With r2SCAN, we obtain for Al incorporated on the Si sublattice in ScYSi2O7 [C2] (substitution level 1/6) a total magnetization of the cell of 1 μ_B and a max. atomic spin moment ms of 0.541 μ_B.
Calculations on N substituting for O (site 10 of 12) in WMo3O12 [Pm] (8.33% N) with revPBE yield a total magnetization of the cell of 1 μ_B and a max. atomic spin moment ms of 0.298 μ_B.
With LDA, we obtain for a neutral Hg vacancy in HgCdPI [Pmm2] (supercell of 32 atoms) a total magnetization of the cell of 2 μ_B and a max. atomic spin moment ms of 0.769 μ_B.
With HSE06, we obtain for I incorporated on the Se sublattice in Al2MgS2Se2 [R-3m] (12.5% I-doped, at a (0001) biaxial strain of -2.4% (ordered structure's axes)) (remark: doubtful) a total magnetization of the cell of 0.500 μ_B and a max. atomic spin moment ms of 0.028 μ_B.
With HSE06, we obtain for vanadium incorporated on the Si sublattice (site 2 of 2) in TiSiC2 [P3m1] (25% V-doped, at a (0001) biaxial strain of +2% (ordered structure's axes)) (remark: doubtful) a total magnetization of the cell of 0.440 μ_B and a max. atomic spin moment ms of 0.433 μ_B.
Calculations on Hg incorporated on the Ga sublattice (site 3 of 3) in ordered Al0.5Ga0.5As [Cm] (substitution level 1/9) with r2SCAN+rVV10 (remark: doubtful) yield a total magnetization of the cell of 0.245 μ_B and a max. atomic spin moment ms of 0.034 μ_B.
Calculations on N incorporated on the O sublattice (4-fold site) in YNbO4 (yttrium orthoniobate) [P2/c] (doped with 12.5% nitrogen) with PBEsol yield a total magnetization of the cell of 1 μ_B and a max. atomic spin moment ms of 0.466 μ_B.
Calculations on a neutral Ge vacancy in Ge2SiN4 [I-42d] (supercell of 28 atoms) with PBE yield a total magnetization of the cell of 4 μ_B and a max. atomic spin moment ms of 0.459 μ_B.